Calculated properties

Formula, Space group, Case, Functional, Remark, Result
HfSiO4, I41/amd, "P on Si's site next to a vacancy of O, in its lowest form at each charge", r2SCAN, not checked against measurements, "relaxation volume for q = -1, EF at the VBM 1.4 Å³; ΔV_rel (q = -1, EF = EC) -2.6 Å³; dΔE_f/dε for (001) in-plane biaxial strain (positive in tension), q = -1, εF = 0 at the VBM -5 meV/%; dE_f/dε for uniaxial stress ∥ [100] (ε > 0 in tension, q = -1, EF = E_VBM, min. over orientations) -3 meV/%; max ∂E_form/∂ε for [100] uniaxial stress, tension positive, maximum taken over orientations, charge state q = -1, εF = VBM -2 meV/%"
copper dialuminide (CuAl2), "I4/mcm, tetragonal", point defect Rh_Al, r2SCAN, -, "relaxation volume V_rel calculated with a supercell of 192 lattice sites -4.9 Å³; nearest defect atom–Al distance 2.45 Å; Rh defect-atom offset from the site center, Δr 0.25 Å; Q_Bader(Rh), defect atom -1.52 e"
IGZO (InGaZnO4), "P2/m, monoclinic", "point defect Nb_Ga, ordered cations, ground-state configuration in each charge state", DD-r2SCAN, not checked against measurements, "relaxation volume for q = +2, EF at the VBM 12.0 Å³; ΔV_rel (q = +2, EF = EC) 19.3 Å³; dΔE_f/dε for (001) in-plane biaxial strain (positive in tension), q = +2, εF = 0 at the VBM 96 meV/%; dE^f/dε under [100] uniaxial tension, charge state +2, EF = EV 13 meV/%"
rutile stannic oxide, -, "H_i-Ga_Sn pair, lowest-energy configuration for each charge state", HSE06, not checked against measurements, "relaxation volume for q = +1, EF at the VBM -0.8 Å³; ΔV_rel (q = +1, EF = EC) 8.0 Å³"
dihafnium silicide (Hf2Si), "I4/mcm, tetragonal", point defect V_Si, r2SCAN, -, relaxation volume V_rel calculated with a supercell of 96 lattice sites -3.6 Å³
wurtzite gallium(III) nitride, "P63mc, hexagonal", "point defect Rh_Ga, lowest-energy configuration for each charge state", DD-r2SCAN, not checked against measurements, "relaxation volume for q = -1, EF at the VBM 6.5 Å³; ΔV_rel (q = -1, EF = EC) 0.5 Å³; dΔE_f/dε for (001) in-plane biaxial strain (positive in tension), q = -1, εF = 0 at the VBM -98 meV/%; dE^f/dε under [100] uniaxial tension, charge state -1, EF = EV -33 meV/%"
rock-salt ZrN, Fm-3m, "S on N's site next to a vacancy of N, in the lowest form on its migration path", PBEsol, a rival form or path lies close; not checked against measurements, Ω_rel 10.9 Å³
w-aluminum nitride, -, "point defect Zr_Al, lowest-energy configuration for each charge state", HSE06, not checked against measurements, "relaxation volume for q = -1, EF at the VBM 10.9 Å³; ΔV_rel (q = -1, EF = EC) 3.9 Å³; dΔE_f/dε for (001) in-plane biaxial strain (positive in tension), q = -1, εF = 0 at the VBM -396 meV/%; dE^f/dε under [100] uniaxial tension, charge state -1, EF = EV -141 meV/%"
4H-silicon carbide, "P63mc, hexagonal", "point defect Co_Si, lowest-energy configuration for each charge state", HSEsol, not checked against measurements, "V_rel (q = 0) 0.9 Å³; formation energy sensitivity to equibiaxial tensile strain in the (001) plane for the defect with charge 0, ∂E_form/∂ε 53 meV/%; slope of defect formation energy vs. axial tensile strain, uniaxial stress in the [100] direction, q = 0 21 meV/%"
face-centered cubic gold, -, "V_Au-Mn_Au pair, in the lowest-energy configuration along its migration path", RPBE, a rival form or path lies close; the same calculation in PBEsol missed its lab check, Ω_rel -9.9 Å³
Al3Pt2, "P-3m1, trigonal", "off-center Cl on the Al site, Al 1a site", r2SCAN, -, "relaxation volume V_rel calculated with a supercell of 180 lattice sites 8.1 Å³; nearest defect atom–Pt distance 2.57 Å; Cl defect-atom offset from the site center, Δr 0.92 Å; Q_Bader(Cl), defect atom -0.58 e"
alpha-aluminum oxide, "R-3c, rhombohedral", "point defect Nb_Al, lowest-energy configuration for each charge state", r2SCAN, not checked against measurements, "relaxation volume for q = +1, EF at the VBM 9.5 Å³; ΔV_rel (q = +1, EF = EC) 17.5 Å³"
beta-Si3N4, P63/m, "interstitial La, in the lowest form on its migration path", r2SCAN, not checked against measurements, "relaxation volume for q = +3, EF at the VBM 9.5 Å³; ΔV_rel (q = +3, EF = EC) 16.4 Å³"
monoclinic zirconium dioxide, "P21/c, monoclinic", "point defect N_i, in the lowest-energy configuration along its migration path", PBEsol, not checked against measurements, "relaxation volume for q = +3, EF at the VBM 4.5 Å³; ΔV_rel (q = +3, EF = EC) 7.4 Å³"
diamond cubic silicon, "Fd-3m, cubic", "C_i-B_Si pair, lowest-energy configuration for each charge state", DD-r2SCAN, -, "V_rel (q = 0) -2.0 Å³; minimum dE_f/dε over defect orientations for biaxial tensile strain in the (001) plane, charge state 0 -60 meV/%; maximum dE_f/dε over defect orientations for biaxial tensile strain in the (001) plane, charge state 0 167 meV/%; strain sensitivity of the defect formation energy under [110] uniaxial tensile stress, signed minimum over orientations (q = 0) -28 meV/%; highest slope of formation energy vs. tensile strain among defect orientations, uniaxial stress along [110], charge 0 103 meV/%"
CsCl-type ruthenium aluminide, -, point defect Cr_Ru, PBEsol, not checked against measurements, "Ω_rel 1.0 Å³; site-projected magnetic moment at the solute, μ_solute 2.5 μ_B; defect-induced change in total magnetic moment 2.1 μ_B; formation energy sensitivity to equibiaxial tensile strain in the (001) plane, ∂E_form/∂ε -14 meV/%; ∂E_form/∂ε for [100] uniaxial loading with free lateral relaxation, tensile strain positive -5 meV/%"